Computed values

crystal, symmetry, method, remark, result
TcF4, I-42m, r²SCAN, -, magnetization M 0.00 μB per atom
A15 V3Sb, Pm-3n, GGA-PBEsol, -, magnetization M 0.00 μB per atom
Sr2MgIrO6, I4/m, r2SCAN+rVV10, -, enthalpy of formation -2.38 eV/atom
gamma-diindium triselenide, -, r²SCAN, -, modulus of rigidity 13 GPa; elastic modulus 33 GPa
Ni(OH)3·H2O, C2, r2SCAN+U+rVV10, the magnetic order is undecided, maximum local moment m_max 1.66 Bohr magnetons; magnetic polarization J 0.17 T; energy by which FM order is favored over the best competing order 0.0 meV per magnetic atom
MgNi2Ga, Fm-3m, r²SCAN, -, theoretical density 7.01 g/cm3; cohesion energy 3.77 eV/atom; total density of states (TDOS) at EF 0.56 per eV per atom
BaNiN, Cmcm, r²SCAN, -, theoretical density 5.59 g/cm3; energy relative to competing phases 37 meV atom⁻¹; cohesion energy 4.38 eV/atom; total density of states (TDOS) at EF 0.25 per eV per atom
NiBi2, Fm-3m, r2SCAN+rVV10, -, magnetization M 0.00 μB per atom